Calculated properties

PBE+D3 gives the (112̄0) surface of ordered In₀.₅Al₀.₅N (space group P3m1, trigonal) (5.0 Å thick) a valence band maximum below the vacuum level of 5.10 eV.